Calculated properties

| compound | system | method | remark | result |
|---|---|---|---|---|
| low-density amorphous structure of InGaZnO4 at 5.24 grams per cubic centimetre | In atom (with a share of the trapped electrons; neighbours O at 2.17, 2.23, 2.25 and 2.35 Å; nearest metal Ga at 2.70 Å; 1.94 Å from the defect) at an O vacancy (charge 0; the missing O was bonded to 1 In, 1 Ga and 1 Zn; nearest metals Ga at 1.5 Å, In at 1.9 Å, Zn at 3.0 Å, Zn at 3.4 Å and Zn at 3.7 Å) | r2SCAN | such values missed their lab check, which had only other elements; a learned potential made the glass | indium-115 quadrupolar coupling C_Q 282 MHz; quadrupole asymmetry parameter η 0.23 |
| amorphous In-Ga oxide (In:Ga = 1:1) | In atom (bonded to 5 O; to 6 O without the defect; 2.68 Å from the defect) at an O vacancy (charge +2; the missing O was bonded to 4 In; nearest metals In at 2.1 Å, In at 2.2 Å, In at 2.5 Å, In at 2.7 Å and Ga at 3.7 Å) | LAK on r2SCAN geometries | such values missed their lab check, which had only other elements; a learned potential made the glass | indium-115 quadrupolar coupling C_Q -159 MHz |
| amorphous InZnO_x (In/Zn = 1/2) | In atom (bonded to 6 O; 3.86 Å from the defect) at an O vacancy holding one H (charge -1; as H on metal; the missing O was bonded to 2 In and 2 Zn; nearest metals Zn at 1.9 Å, Zn at 2.0 Å, In at 2.2 Å, In at 2.4 Å and Zn at 3.3 Å) | LAK on r2SCAN geometries | such values missed their lab check, which had only other elements; a learned potential made the glass; it may ionize in a larger cell; metals trap two of the electrons, and in HSE06 such forms are almost never as stable as charge +1; the sign means little, as η is near 1 | indium-115 quadrupolar coupling C_Q 89 MHz |
| amorphous InGaO_x (In/Ga = 2/1) | In atom (bonded to 6 O at 2.14 to 2.55 Å), defect-free, quenched sample 1 | r2SCAN with semicore states | such values missed their lab check, which had only other elements; a learned potential made the glass | indium-115 quadrupolar coupling C_Q -167 MHz |
| amorphous In-Ga-Zn oxide (In:Ga:Zn = 4:1:1) | In atom (bonded to 6 O at 2.12 to 2.61 Å), defect-free, quenched sample 3 | LAK on r2SCAN geometries | such values missed their lab check, which had only other elements; a learned potential made the glass; the sign means little, as η is near 1 | indium-115 quadrupolar coupling C_Q -155 MHz |
| amorphous InZnO_x (In/Zn = 5/1) | In atom (bonded to 6 O at 2.12 to 2.48 Å), defect-free, quenched sample 1 | r2SCAN with semicore states | such values missed their lab check, which had only other elements; a learned potential made the glass | indium-115 quadrupolar coupling C_Q 240 MHz |
| a-InGaZnO (In:Ga:Zn = 3:1:2) | In atom (bonded to 6 O at 2.13 to 2.27 Å), defect-free, quenched sample 5 | HSE06 on r2SCAN geometries | such values missed their lab check, which had only other elements; a learned potential made the glass | indium-115 quadrupolar coupling C_Q -111 MHz |
| a-InGaZnO (In:Ga:Zn = 10:1:1) | In atom (bonded to 6 O at 2.17 to 2.29 Å), defect-free, quenched sample 4 | HSE06 on r2SCAN geometries | such values missed their lab check, which had only other elements; a learned potential made the glass | indium-115 quadrupolar coupling C_Q 170 MHz |
| a-InGaZnO (In:Ga:Zn = 1:3:6) | In atom (bonded to 5 O; to 6 O without the defect; 2.12 Å from the defect) at an O vacancy (charge +2; the missing O was bonded to 1 In and 2 Zn; nearest metals In at 2.1 Å, Zn at 2.3 Å, Zn at 3.0 Å, Ga at 3.3 Å and Zn at 3.4 Å) | HSE06 on r2SCAN geometries | such values missed their lab check, which had only other elements; a learned potential made the glass | indium-115 quadrupolar coupling C_Q -380 MHz |
| amorphous In-Zn oxide (In:Zn = 1:1) | In atom (bonded to 6 O; 2.73 Å from the defect) at interstitial H (charge +1; as a hydroxyl; nearest metals In at 2.6 Å, Zn at 2.6 Å, In at 2.7 Å, In at 2.9 Å and In at 3.0 Å) | r2SCAN | such values missed their lab check, which had only other elements; a learned potential made the glass; includes a lasting rearrangement of the glass | indium-115 quadrupolar coupling C_Q -258 MHz; quadrupole asymmetry parameter η 0.85 |
| a-InGaZnO (In:Ga:Zn = 2:1:2) | In atom (neighbours O at 2.04, 2.06, 2.16 and 2.27 Å; H at 1.80 Å; nearest metal Zn at 2.78 Å; 1.8 Å from the defect) at interstitial H (charge -1; as H on metal; nearest metals In at 1.8 Å, Zn at 1.8 Å, In at 3.0 Å, Zn at 3.1 Å and Zn at 3.2 Å) | r2SCAN | such values missed their lab check, which had only other elements; a learned potential made the glass; usually not the lowest form at this charge | indium-115 quadrupolar coupling C_Q -183 MHz; quadrupole asymmetry parameter η 0.60 |
| amorphous In-Ga-Zn oxide (In:Ga:Zn = 1:3:2) | In atom (bonded to 5 O; 2.56 Å from the defect) at interstitial H (charge +1; as a hydroxyl; nearest metals Zn at 2.4 Å, Zn at 2.5 Å, In at 2.6 Å, Ga at 2.6 Å and In at 2.7 Å) | r2SCAN | such values missed their lab check, which had only other elements; a learned potential made the glass | indium-115 quadrupolar coupling C_Q 226 MHz; quadrupole asymmetry parameter η 0.63 |
| amorphous In-Ga-Zn oxide (In:Ga:Zn = 3:1:1) | In atom (bonded to 6 O at 2.11 to 2.34 Å), defect-free, quenched sample 4 | r2SCAN | such values missed their lab check, which had only other elements; a learned potential made the glass; the sign means little, as η is near 1 | indium-115 quadrupolar coupling C_Q -174 MHz; quadrupole asymmetry parameter η 0.94 |
| a-InGaZnO (In:Ga:Zn = 2:2:1) | In atom (neighbours O at 2.12, 2.16, 2.16 and 2.18 Å; H at 1.75 Å; nearest metal Ga at 3.24 Å; 1.75 Å from the defect) at interstitial H (charge -1; as H on metal; nearest metals In at 1.7 Å, Ga at 2.5 Å, Ga at 2.6 Å, Zn at 3.2 Å and Ga at 3.3 Å) | r2SCAN | such values missed their lab check, which had only other elements; a learned potential made the glass; usually not the lowest form at this charge; includes a lasting rearrangement of the glass | indium-115 quadrupolar coupling C_Q -379 MHz; quadrupole asymmetry parameter η 0.38 |
| a-InGaZnO (In:Ga:Zn = 5:1:6) | In atom (with a share of the trapped electrons; neighbours O at 2.08, 2.16 and 2.19 Å; H at 2.24 Å; nearest metal Zn at 2.56 Å; 1.97 Å from the defect) at an O vacancy holding one H (charge -1; as H on metal; the missing O was bonded to 2 In and 2 Zn; nearest metals Zn at 1.8 Å, In at 2.0 Å, Zn at 2.3 Å, In at 2.7 Å and In at 3.7 Å) | r2SCAN | such values missed their lab check, which had only other elements; a learned potential made the glass; it may ionize in a larger cell; metals trap two of the electrons, and in HSE06 such forms are almost never as stable as charge +1 | indium-115 quadrupolar coupling C_Q 253 MHz; quadrupole asymmetry parameter η 0.84 |
| amorphous In-Ga-Zn oxide (In:Ga:Zn = 3:2:1) | In atom (bonded to 5 O at 2.07 to 2.19 Å), defect-free, quenched sample 1 | HSE06 on r2SCAN geometries | such values missed their lab check, which had only other elements; a learned potential made the glass | indium-115 quadrupolar coupling C_Q 203 MHz |
| amorphous InGaO_x (In/Ga = 3/1) | In atom (bonded to 6 O at 2.04 to 2.36 Å), defect-free, quenched sample 1 | LAK on r2SCAN geometries | such values missed their lab check, which had only other elements; a learned potential made the glass | indium-115 quadrupolar coupling C_Q -317 MHz |
| amorphous In2O3 (a-In2O3) | In atom (bonded to 5 O; 3.69 Å from the defect) at an O vacancy holding one H (charge +1; as H on metal; the missing O was bonded to 3 In; nearest metals In at 2.3 Å, In at 2.7 Å, In at 2.8 Å, In at 2.8 Å and In at 3.6 Å) | r2SCAN | such values missed their lab check, which had only other elements; a learned potential made the glass | indium-115 quadrupolar coupling C_Q 212 MHz; quadrupole asymmetry parameter η 0.33 |
| amorphous In-Ga oxide (In:Ga = 1:2) | In atom (bonded to 5 O; 3.79 Å from the defect) at interstitial H (charge +1; as a hydroxyl; nearest metals Ga at 2.4 Å, In at 2.5 Å, Ga at 2.6 Å, In at 2.7 Å and Ga at 2.8 Å) | r2SCAN | such values missed their lab check, which had only other elements; a learned potential made the glass | indium-115 quadrupolar coupling C_Q -275 MHz; quadrupole asymmetry parameter η 0.35 |
| a-InGaZnO (In:Ga:Zn = 2:1:1) | In atom (bonded to 6 O; 3.84 Å from the defect) at an O vacancy holding one H (charge +1; as H on metal; the missing O was bonded to 1 In, 1 Ga and 1 Zn; nearest metals Zn at 1.7 Å, In at 2.1 Å, Ga at 2.5 Å, Ga at 3.0 Å and Zn at 3.6 Å) | HSE06 on r2SCAN geometries | such values missed their lab check, which had only other elements; a learned potential made the glass; includes a lasting rearrangement of the glass | indium-115 quadrupolar coupling C_Q 299 MHz |
| a-InGaZnO (In:Ga:Zn = 4:2:3) | In atom (bonded to 5 O; 3.46 Å from the defect) at an O vacancy holding one H (charge +1; as H on metal; the missing O was bonded to 1 In, 1 Ga and 1 Zn; nearest metals Ga at 1.9 Å, Zn at 2.3 Å, In at 2.6 Å, Zn at 3.0 Å and In at 3.5 Å) | HSE06 on r2SCAN geometries | such values missed their lab check, which had only other elements; a learned potential made the glass | indium-115 quadrupolar coupling C_Q -159 MHz |
| a-InGaZnO (In:Ga:Zn = 1:2:1) | In atom (bonded to 5 O; 2.63 Å from the defect) at an O vacancy (charge 0; the missing O was bonded to 3 In; nearest metals In at 1.8 Å, In at 2.0 Å, In at 2.6 Å, Ga at 3.4 Å and Ga at 4.0 Å) | r2SCAN | such values missed their lab check, which had only other elements; a learned potential made the glass; includes a lasting rearrangement of the glass | indium-115 quadrupolar coupling C_Q -282 MHz; quadrupole asymmetry parameter η 0.87 |